Simulation summary

monoclinic ZrO$_2$, Sn$_\text{Zr}$, charge +1, spin 1/2, about C1 symmetry, nucleus: Zr with 7 O at 2.05 to 2.27 Å, 2.27 Å from the atom with the most spin by DD-PBE0 on HSE06 geometries -> quadrupole coupling eQVzz/h of ⁹¹Zr -32.6 MHz, net spin on the atom (in its Voronoi cell) -0.013 electrons
bare RuAl(110), Cl atom (in Cl3OW; bonded to W, and to Ru of the surface) of reacted WOCl4 (split into Cl3OW (on Al and Ru) and Cl (on Al and Ru)), coverage 1.00 per nm² by RPBE ΔSCF on r²SCAN+rVV10 geometries (remark: not checked against measurements; other products may be lower) -> core-level Cl 2p3/2 binding-energy shift (relative to Cl bonded to W in gaseous WOCl4, after adding the adsorbate-free surface's work function) -2.15 eV
thermal ALD of Al3Sc on Al/Sc-terminated Al3Sc(111) from Sc(Me-amd)Cp2, then AlH(CH3)2, doses: 10 Pa for 2 s then 100 Pa for 10 s, with 5 s purges, Me-amd: N,N'-dimethylacetamidinate by a mean-field microkinetic model on optB88-vdW//rev-vdW-DF2 (worse than guessing on published processes) (remark: this model missed its lab check; the model has no sink for the precursor's carbon, so any that stays limits growth; no growth of Al3Sc, with solid AlN favoured; that may be false, as this functional puts deposition too far uphill; the co-reactant alone keeps depositing its own metal; not yet steady) -> net Al growth per cycle (100 °C) 0.63 atoms/nm², net Sc growth per cycle (100 °C) 0.00 atoms/nm²
TiSi$_2$ (Fddd), La$_\text{Si}$ by RPBE on r²SCAN geometries (remark: not checked against measurements; may not be converged with the cell's size) -> solution energy (against bulk La and bulk Si) 3.16 eV
wurtzite ZnO with Na on 8.33% of the cation sites and Y on 8.33% of the cation sites, stress-free, one quasi-random Zn40Na4Y4O48 cell by DFT (r2SCAN) (remark: not checked against measurements) -> static permittivity perpendicular to c (at fixed strain) 9.08, static permittivity along c (at fixed strain) 11.62
pristine Au(111), ordered monolayer of the thiol C2H6S (R-SH → RS* + ½ H2, R = ethyl), 5.49 molecules per nm², 2 per cell by optB88-vdW on rev-vdW-DF2 geometries (remark: not checked against measurements; noisy by about 0.05 eV; without the herringbone reconstruction) -> work function of the uncoated surface 5.49 eV
aqueous scission of the germanium–oxygen bond in GeH$_2$(SiH$_3$)-OH (a molecular model for SiGe) by HF in the presence of H$_3$O⁺, 3 further explicit waters, etchant at 1 mol/L, its parts already together, associative path by ωB97M-V/C-PCM//B3LYP-D4 (remark: this method missed its lab check; the change with temperature is unreliable; rough, as its top isn't a saddle) -> log10 of the Eyring rate per bond in s⁻¹ (80 °C, 1 mol/L of preassociated etchant) 7.4
Heusler AlZrPd$_2$, r2SCAN structure by LAK + Boltzmann transport with a constant mean free path (remark: not checked against measurements; the lattice has imaginary phonons at 295 K in one or more functionals) -> transverse orbital magnetoresistance Δρ/ρ (averaged over three axes, with field times mean free path at 100 T nm) 1.5 %, transverse orbital magnetoresistance Δρ/ρ (averaged over three axes, with field times mean free path at 1000 T nm) 42 %, longitudinal orbital magnetoresistance Δρ/ρ (averaged over three axes, with field times mean free path at 100 T nm) 1.0 %, longitudinal orbital magnetoresistance Δρ/ρ (averaged over three axes, with field times mean free path at 1000 T nm) 14 %
Ti at the Σ9 symmetric tilt grain boundary with [1$\bar{1}$0] tilt axis and (114) habit plane in fcc Cu, one solute atom per 1.08 nm² by RPBE (remark: only its sign in r2SCAN was checked against measurements) -> Rice-Wang change in the work of separation per solute atom (negative if embrittling) (solute left where the cleavage finds it) 0.45 eV
TiCp(NH)Cl adsorbed on N/Ti-terminated TiN(100) by rev-vdW-DF2 -> shortest bond from adsorbate Ti to surface N 2.04 Å, shortest bond from adsorbate Ti to surface Ti 2.83 Å, shortest bond from adsorbate Cl to surface Ti 2.52 Å, shortest bond from adsorbate N to surface Ti 2.02 Å, longest Ti-C bond length within the adsorbate 2.42 Å, longest C-C bond length within the adsorbate 1.44 Å
CaF2 (Fm-3m), Li migration by the interstitial mechanism, path: the lowest for long-range travel, charge +1 by DFT (r2SCAN) (remark: not checked against measurements) -> migration barrier 1.23 eV, migration volume (positive if pressure raises the barrier) 9.8 Å³, slope of the migration barrier with tensile biaxial strain in the (001) plane (minimum over orientations) -82 meV/%, slope of the migration barrier with tensile biaxial strain in the (001) plane (maximum over orientations) -78 meV/%, slope of the migration barrier with tensile strain under uniaxial stress along [110] (minimum over orientations) -66 meV/%, slope of the migration barrier with tensile strain under uniaxial stress along [110] (maximum over orientations) 25 meV/%
SiC (P6$_3$mc), stacking fault denoted (2,3) in Zhdanov's notation, lying in the (0001) plane, 6H polytype, Zhdanov numbers counted towards the Si face by LDA on r²SCAN geometries (remark: not checked against measurements) -> fault energy -1.0 mJ/m²
monoclinic HfO2 (P21/c), Ba on Hf's site next to interstitial H, charge -1, C1 symmetry by DFT (r2SCAN) -> bond length H-O (at the defect) 0.974 Å, distance H···O (to the nearest acceptor that the defect's H faces) 1.897 Å, net spin moment 0 μB
near-interface Si dangling-bond defect (two Ge neighbors, one O neighbor) in HfO$_2$/SiO$_2$/strained Si$_{0.75}$Ge$_{0.25}$(001) (lattice-matched in plane to Si), 0.4 Å into the Si0.75Ge0.25 from interface 4, the lower (001) face of Si0.75Ge0.25 against SiO2, total charge 0, reaction: Si-F + H2O → Si-OH + HF by HSE06 + transition-state theory with a kT/h prefactor (remark: one path at one site in one model; the molecule starts bonded to another atom; not checked against measurements) -> log10 of the zero-point-corrected forward rate per second (at 125 °C) -16.8, log10 of the zero-point-corrected forward rate per second (at 400 °C) -4.4
BMe3 adsorbed on Si0.5Ge0.5(100)-(2×1), with one H on each dimer atom, coverage 0.82 per nm², intact by r²SCAN+rVV10 (remark: one random arrangement of the alloy) -> deformation energy of the surface 0.01 eV, deformation energy of the adsorbate 0.00 eV, interaction energy of the deformed adsorbate and surface -0.31 eV, nonlocal dispersion term of the adsorption energy -0.25 eV
gas-phase dissociation MoCp(OMe)2⁻ → MoCp(OMe)⁻ + OCH3 by ωB97M-V//ωB97X-D3(BJ) (remark: not checked against measurements) -> dissociation energy at 0 K 3.59 eV